First-principles data

optB88-vdW//r²SCAN+rVV10 predicts that the reaction [C5H14NSi]* + HfCl4 → Cl* + [C5H14NSi]HfCl3* at a full inhibitor layer of (dimethylamino)trimethylsilane (bound by SiMe3(NMe2) → SiC5H14N* + ½ H2; 1.9 per nm²) on bare Cu(110) slab (in-plane cell area 1.08 nm²) (remark: not checked against measurements; from a constrained structure, not a true saddle; the top may be a constrained point on the way into the layer) has a transition-state energy relative to the separated reactants of -0.61 eV. r²SCAN+rVV10 gives the reaction [C6H6N]* + HfCpCl3 → Cl* + [C6H6N]Hf(C5H5)Cl2* (HfCpCl3 = trichloro(cyclopentadienyl)hafnium) at a full inhibitor layer of aniline (bound by aniline → C6H6N* + ½ H2; 2.7 per nm²) on bare W(110) slab (in-plane cell area 1.48 nm²) (remark: not checked against measurements; an unconfirmed saddle) a transition-state energy relative to the separated reactants of -0.58 eV and an activation barrier relative to the adsorbed state of 0.19 eV. optB88-vdW//r²SCAN+rVV10 predicts that the reaction RuCpEt(CO)2 → Ru(C5H5)(CO)2* + Et* (RuCpEt(CO)2 = dicarbonyl(cyclopentadienyl)(ethyl)ruthenium) at a full inhibitor layer of butanethiol (bound by BuSH → C4H9S* + ½ H2; 5.6 per nm²), less one molecule per cell, on bare TiN(100) (1.78 nm² cell) (remark: not checked against measurements; from a constrained structure, not a true saddle; the inhibitors move aside, over an unknown barrier; the reference layer relaxed to a lower form) has a transition-state energy relative to the separated reactants of 3.33 eV and an ETS(inhibited) − ETS(uninhibited), each at its best site of 3.63 eV. r²SCAN+rVV10 predicts that the reaction [C4H11O3Si]* + HfCl4 → Cl* + [C4H11O3Si]HfCl3* at a full inhibitor layer of butyltrihydroxysilane (bound by Si(nBu)(OH)3 → SiC4H11O3* + ½ H2; 5.1 per nm²), less one molecule per cell, on bare Ru(0001) slab (in-plane cell area 1.57 nm²) (remark: not checked against measurements; a higher saddle may lie on the way; the reference layer relaxed to a lower form; the top may be a constrained point on the way into the layer) has a transition-state energy relative to the separated reactants of 0.12 eV. optB88-vdW//r²SCAN+rVV10 gives the reaction MoO2Cl2 → MoO2Cl* + Cl* at a full inhibitor layer of (dimethylamino)trimethylsilane (bound by SiMe3(NMe2) + F* → C2H6N* + SiC3H9F; 2.5 per nm²), less one molecule per cell, on amorphous HfO2 with 6.7 F per nm² (1.19 nm² cell) (remark: not checked against measurements; one patch of a glass that a learned potential made; the slab has a lower form) a transition-state energy relative to the separated reactants of -0.43 eV, an activation barrier relative to the adsorbed state of 0.86 eV, an ETS(inhibited) − ETS(uninhibited), each at its best site of 0.33 eV and an E(adsorbed products) − E(separated reactants) of -0.89 eV. optB88-vdW//r²SCAN+rVV10 gives the reaction HfCl4 → HfCl3* + Cl* at a full inhibitor layer of butylphosphonic acid (bound by BuPO3H2 → PC4H10O3* + ½ H2; 5.4 per nm²), less one molecule per cell, on bare Co(0001) slab (in-plane cell area 1.47 nm²) (remark: not checked against measurements; from a constrained structure, not a true saddle; the inhibitors move aside, over an unknown barrier; the top may be a constrained point on the way into the layer) a transition-state energy relative to the separated reactants of -0.36 eV and an ETS(inhibited) − ETS(uninhibited), each at its best site of 1.40 eV. rev-vdW-DF2//r²SCAN+rVV10 gives the reaction Ta(NtBu)(NMe2)3 → Ta(NtBu)(NMe2)2* + NMe2* (Ta(NtBu)(NMe2)3 = (tert-butylimido)tris(dimethylamido)tantalum) at a full inhibitor layer of aniline (bound by aniline → C6H6N* + ½ H2; 2.6 per nm²) on bare Mo(110) slab (in-plane cell area 1.54 nm²) (remark: not checked against measurements; from a constrained structure, not a true saddle) a transition-state energy relative to the separated reactants of 2.91 eV, an activation barrier relative to the adsorbed state of 3.72 eV and an ETS(inhibited) − ETS(uninhibited), each at its best site of 6.31 eV. ωB97M-V//r²SCAN+rVV10 predicts that the reaction O-[C3H9Si]* + AlHMe2 → O-AlHMe* + [C3H9Si]Me (AlHMe2 = hydridodimethylaluminium) at a full inhibitor layer of (dimethylamino)trimethylsilane (bound by SiMe3(NMe2) + H* → SiC3H9* + C2H7N; 2.8 per nm²), less one molecule per cell, on a-SiO2 (4.1 OH/nm²) (in-plane cell area 1.45 nm²) (remark: not checked against measurements; one patch of a glass that a learned potential made; the slab has a lower form) has a transition-state energy relative to the separated reactants of 0.64 eV, an activation barrier relative to the adsorbed state of 1.62 eV, an E(adsorbed products) − E(separated reactants) of -0.47 eV and a ΔE, separated reactants → separated products of -0.42 eV. HSE06-D3(BJ)//r²SCAN+rVV10 predicts that the reaction Ru(dmpd)* + H2 → RuH* + Hdmpd on hydroxylated monoclinic ZrO2(-111), with 4.5 bridging OH per nm², carrying the product of O-H* + Ru(dmpd)2 → O-Ru(dmpd)* + Hdmpd (in-plane cell area 1.33 nm²) (remark: not checked against measurements; the precursor's own reaction is doubtful) has a transition-state energy relative to the separated reactants of 0.44 eV, an E(adsorbed products) − E(separated reactants) of 0.05 eV and an overall reaction energy, separated reactants to separated products (annealed surface) of 3.04 eV. ωB97M-V//r²SCAN+rVV10 gives the reaction MoO2(acac)* + H2 → MoHO(OH)(acac)* on amorphous MoO3 with 4.1 OH per nm² (a model of molybdenum's native oxide), carrying the product of O-H* + MoO2(acac)2 → O-MoO2(acac)* + Hacac (in-plane cell area 1.46 nm²) (remark: not checked against measurements; one patch of a glass that a learned potential made; the precursor's own reaction is doubtful) a transition-state energy relative to the separated reactants of 1.88 eV and an E(adsorbed products) − E(separated reactants) of 0.48 eV. r²SCAN+rVV10 predicts that the reaction N-H* + Hf(NMe2)4 → N-Hf(NMe2)3* + HNMe2 (Hf(NMe2)4 = tetrakis(dimethylamido)hafnium) at a full inhibitor layer of 1,2-ethanedithiol (bound by ethanedithiol + NH2* → C2H5S2* + NH3; 3.4 per nm²) on a-Si3N4 surface bearing 4.3 NH2 groups and 4.3 NH groups per nm² (in-plane cell area 1.16 nm²) (remark: not checked against measurements; an unconfirmed saddle; its edge-sharing tetrahedra may be unusually reactive; one patch of a glass that a learned potential made; the reference layer relaxed to a lower form; the slab has a lower form) has a transition-state energy relative to the separated reactants of 1.28 eV, an activation barrier relative to the adsorbed state of 2.10 eV and an ETS(inhibited) − ETS(uninhibited), each at its best site of 2.19 eV.